Computed values

Rh in Fm-3m, no. 225, cleavage along a (111) plane doped with Cr at Rh sites, 4.0 Cr per nm² or 1 per 4 primitive cells of the plane, neutral cell, cut between atomic planes 2.19 Å apart / r2SCAN (remark: r2SCAN probably overstates the clean faces' magnetism) / unrelaxed cleavage energy at full separation 4.647 J/m^2